DFT results

When the isolated neutral Li–Xe diatomic system (lowest-energy state found, with respect to the isolated atoms) is calculated with scalar-relativistic MP2 (remark: not checked against measurements), the E_int at R = 2.6 Å is 0.279 eV, the E_int at R = 2.8 Å is 0.186 eV, the E_int at R = 3 Å is 0.133 eV, the E_int at R = 3.25 Å is 0.089 eV and the E_int at R = 3.5 Å is 0.058 eV. When the isolated neutral N–Al diatomic system (lowest-energy state found, with respect to the isolated atoms) is calculated with scalar-relativistic Hartree-Fock (remark: not checked against measurements), the E_int at R = 0.7 Å is 91.84 eV, the E_int at R = 0.8 Å is 60.17 eV, the E_int at R = 0.9 Å is 40.22 eV, the E_int at R = 1 Å is 26.50 eV, the E_int at R = 1.1 Å is 16.01 eV and the E_int at R = 1.2 Å is 9.074 eV.